According to DFT (r2SCAN), ordered Ga0.5Al0.5P in Cm (+1.2% strain applied along the [010] axis) has a hole conductivity effective mass (directional harmonic mean) of 0.382 m0, an elastic strain energy of 1.328 meV/atom and a σ_uniaxial (tensile > 0) of 1.736 GPa.

According to DFT (r2SCAN), ordered In0.75Al0.25P in P-43m ((001) biaxial strain, ε = +1.2%) has a hole conductivity effective mass (directional harmonic mean) of 0.252 m0, an elastic strain energy of 2.197 meV/atom and a mean in-plane stress σ∥ (positive = tensile) of 1.192 GPa.

At the DFT-LDA level, O6Pb2SnTi in P4mm shows a hole conductivity effective mass (directional harmonic mean) of 0.566 m0.

At the DFT (PBE) level, Sn4Hf3GeN8 in Pm (+1% biaxial strain in the (100) plane) shows a hole conductivity effective mass (directional harmonic mean) of 0.624 m0.

At the DFT-LDA level, GaIn3S2Se2 in R3m ((0001) biaxial strain, ε = -1.5%) shows a hole conductivity effective mass (directional harmonic mean) of 0.226 m0.

At the DFT (PBE) level, Mg2CdZnO4 in Pm (-0.8% biaxial strain in the (001) plane) (remark: doubtful) shows a hole conductivity effective mass (directional harmonic mean) of 0.853 m0.

According to DFT (PBEsol), Se9Ta2Te2 in Fdd2 has a hole conductivity effective mass (directional harmonic mean) of 0.793 m0.

According to PBEsol+U, BaSrTi2O6 in R3m (+1% biaxial strain in the (0001) plane) has a hole conductivity effective mass (directional harmonic mean) of 1.232 m0.